First-principles data

Hf(NEt2)4 adsorbed on amorphous SiO2 with 4.1 F per nm², coverage 0.69 per nm², intact by rev-vdW-DF2//r2SCAN+rVV10 (remark: not checked against measurements; one small patch, and a learned potential made the glass; the surface is metastable, as it has a lower form) → energy of adsorption, negative when adsorption is favorable -1.12 eV
Be-doped wurtzite Al<sub>0.67</sub>Sc<sub>0.33</sub>N with 18.8% cation substitution and compensating N vacancies on 6.25% of N sites, stress-free, one quasi-random Al23Sc16Be9N45 cell by LDA (remark: the same calculation in r2SCAN+rVV10 missed its lab check) → kt2 (electromechanical coupling) 28.4 %
gaseous SiMe2I2, name: diiododimethylsilane by binary-encounter-Bethe (BEB) theory on Hartree-Fock orbitals with an ωB97M-V threshold (remark: not checked against measurements) → total electron impact ionisation cross-section at 10 eV 0.201 Å², total electron impact ionisation cross-section at 12 eV 1.64 Å², total electron impact ionisation cross-section at 15 eV 4.56 Å², total electron impact ionisation cross-section at 20 eV 9.22 Å², total electron impact ionisation cross-section at 30 eV 14.9 Å², total electron impact ionisation cross-section at 50 eV 18.7 Å²
fluorine-functionalized amorphous HfO<sub>2</sub> at a coverage of 6.7 F/nm², reaction MoF6 → MoF5* + F* (with one of the surface's O pulled off it and onto the Mo in the product's settled form), 1.19 nm² cell by optB88-vdW//r2SCAN+rVV10 (remark: r2SCAN+rVV10 missed its lab check on barriers; one patch of a glass that a learned potential made; the slab has a lower form) → apparent activation energy relative to the separated reactants -1.25 eV
bare Pt(111), one impact of a neutral 6.8 eV Xe atom, incident at 30° from the normal, on a line that passes 0.39 Å from Pt at the top and 0.99 Å from Pt 2.3 Å below the top, slab at 0 K, depths below the host's highest atom, negative above it by r2SCAN molecular dynamics (remark: one trajectory, not a mean) → instantaneous separation r between the projectile and its nearest neighbour at 1.3 fs 4.43 Å, instantaneous separation r between the projectile and its nearest neighbour at 24 fs 3.90 Å, instantaneous separation r between the projectile and its nearest neighbour at 44.4 fs 3.44 Å, instantaneous separation r between the projectile and its nearest neighbour at 65 fs 2.80 Å, instantaneous separation r between the projectile and its nearest neighbour at 87 fs 2.20 Å, instantaneous separation r between the projectile and its nearest neighbour at 97.5 fs 2.06 Å
reaction ScCpCl* → Sc(Cp)* + Cl* on Al/Sc-terminated Al3Sc(111) by harmonic transition-state theory on optB88-vdW//rev-vdW-DF2 (remark: the same calculation in rev-vdW-DF2 missed its lab check on barriers; the saddle has no imaginary mode on a rigid slab) → log₁₀ of the forward rate constant k<sub>f</sub> (s⁻¹) at 200 °C 4.4, log₁₀ of the forward rate constant k<sub>f</sub> (s⁻¹) at 300 °C 5.8, log₁₀ of the forward rate constant k<sub>f</sub> (s⁻¹) at 400 °C 6.8, log10 of the reverse rate constant in s⁻¹ at 300 °C, per site at unit coverages 12.2
amorphous InGaZnO4 with 6.9 OH per nm², band of the bend of OH bonded to two Zn (the highest in wavenumber of 3 such; one mode per cell), 1.2 nm² cell by PBEsol (remark: such values missed their lab check in r2SCAN+rVV10; one small patch, and a learned potential made the glass) → harmonic vibrational frequency 763 1/cm
thermal ALD of Ru on Ru(0001) from Ru(cymene)(tmm), then O3, then H2, doses: 10 Pa for 2 s then 100 Pa for 10 s then 100 Pa for 10 s, with 5 s purges, cymene: p-cymene, tmm: trimethylenemethane by a mean-field microkinetic model on optB88-vdW//rev-vdW-DF2 (worse than guessing on published processes) (remark: this model missed its lab check; the model has no sink for the precursor's carbon, so any that stays limits growth; no growth of Ru, with solid RuO2 favoured; that may be false, as this functional puts deposition too far uphill) → net growth per cycle (GPC) of Ru at 100 °C 0.00 atoms/nm²
subsurface interstitial C under the Ni/Si-terminated NiSi(111) surface, axes b < a < c, 1.3 C atoms/nm², most stable site 2.15 to 4.3 Å deep by rev-vdW-DF2 (remark: this method missed its lab check on pure metals) → ΔE<sub>abs</sub> of C vs. gas-phase CH<sub>4</sub> − 2 H<sub>2</sub> (negative = exothermic) 3.26 eV, E − E(C on surface) 1.29 eV
clean W(110) surface, reaction Mo(C6H6)2 → Mo(C6H6)* + C6H6* at a full inhibitor layer of butanethiol (bound by BuSH → C4H9* + S* + ½ H2; 2.7 per nm²), 1.48 nm² cell by r2SCAN+rVV10 (remark: not checked against measurements; a spectator ligand has slipped on or left its metal; a structure isn't fully relaxed; the inhibitors move aside, over an unknown barrier) → ΔE<sub>rxn</sub> (separated reactants → adsorbed products) -1.09 eV
amorphous In-Ga-Zn-O (In:Ga:Zn = 1:3:6), Zn atom (bonded to 4 O; 2.41 Å from the defect) at interstitial H (charge +1; as a hydroxyl; nearest metals Zn at 2.2 Å, Zn at 2.4 Å, Zn at 2.4 Å, Ga at 2.6 Å and Zn at 2.8 Å) by HSE06 on r2SCAN geometries (remark: such values missed their lab check; a learned potential made the glass; includes a lasting rearrangement of the glass) → ⁶⁷Zn quadrupole coupling constant (C_Q) 15.6 MHz
oxygen vacancy in amorphous In–Ga–O (In:Ga = 1:5), 180-atom sample no. 4, Fermi level at the conduction band minimum, against ½O2 by DD-PBE0 (remark: a learned potential made the glass; not checked against measurements; corrected for the glass's own relaxation) → defect formation energy at the lowest-energy site, q = +2 3.99 eV
Cu4 Lu3 Si4 [No. 71], r2SCAN structure, axes a < b < c by r2SCAN → ρ₀λ product along a (constant mean free path approximation) 19.8 ×10⁻¹⁶ Ω m², resistivity–mean free path product for transport along b, constant-λ approximation 28.5 ×10⁻¹⁶ Ω m², product of bulk resistivity and electron mean free path for current along c, with constant mean free path 45.9 ×10⁻¹⁶ Ω m², product of bulk resistivity and electron mean free path ρ<sub>0λ</sub> (constant λ, conductivity averaged over directions) 27.9 ×10⁻¹⁶ Ω m²
elementary step CH<sub>3</sub>CH(C)CH<sub>3</sub>* → CH<sub>3</sub>C(C)CH<sub>3</sub>* + H* at the Al/Ni-terminated (110) surface of NiAl by harmonic transition-state theory on optB88-vdW//rev-vdW-DF2 (remark: the same calculation in rev-vdW-DF2 missed its lab check on barriers) → log₁₀ of the forward rate constant k<sub>f</sub> (s⁻¹) at 200 °C 5.5, log₁₀ of the forward rate constant k<sub>f</sub> (s⁻¹) at 300 °C 6.9, log₁₀ of the forward rate constant k<sub>f</sub> (s⁻¹) at 400 °C 7.9, log10 of the reverse rate constant in s⁻¹ at 300 °C, per site at unit coverages 5.9
threefold-coordinated Si atom bonded to two Ge and one Si close to the interface between a HfO<sub>2</sub>/SiO<sub>2</sub> bilayer and Si<sub>0.75</sub>Ge<sub>0.25</sub>(001) epitaxially strained to Si, 0.6 Å into the Si0.75Ge0.25 from interface 4, the lower (001) face of Si0.75Ge0.25 against SiO2, total charge 0, reaction: Si• + H2 → Si-H + H by LC-ωPBE + transition-state theory with a kT/h prefactor (remark: one path at one site in one model; the released atom ends up bonded, not free; an end point may not be fully relaxed; more than one step, with one saddle converged; the same calculation in HSE06 missed its lab check) → base-10 logarithm of the zero-point-corrected forward rate in s⁻¹ at 125 °C 1.8, base-10 logarithm of the zero-point-corrected forward rate in s⁻¹ at 400 °C 6.6
beta-Si<sub>3</sub>N<sub>4</sub>, N-on-Si antisite defect, in its lowest form at each charge by HSE06 (remark: not checked against measurements) → relaxation volume in charge state +1 with the Fermi level at the valence band maximum -11.4 Å3, relaxation volume at charge +1, Fermi level at the bottom of the conduction band -9.2 Å3, ∂E^f/∂ε<sub>biax</sub>, (001) plane, tensile ε > 0, q = +1, E<sub>F</sub> = VBM 275 meV/%, strain sensitivity of the defect formation energy under [100] uniaxial tensile stress, signed minimum over orientations (q = +1, Fermi level at VBM) 58 meV/%, upper limit over orientations of the formation energy vs. tensile strain slope, uniaxial stress along [100], charge +1, Fermi energy at the valence band edge 97 meV/%